Simulation summary

crystal	symmetry	method	ΔE_mix vs. Pmm2 Ga3BP4 and Pmm2 In3BP4 [meV atom⁻¹]
InGa2BP4	Pm	HSE06	24.79